1. YZrPt2 (space group P4/mmm): r2SCAN meta-GGA density of states within about 0.2 eV of the Fermi level 0.796 states/eV per atom, mean Fermi velocity 4.645 10⁵ m/s, shear modulus (Hill average) 33.91 GPa, Young's modulus (Hill average) 93.84 GPa, elastic constant C11 189.0 GPa, elastic constant C12 111.1 GPa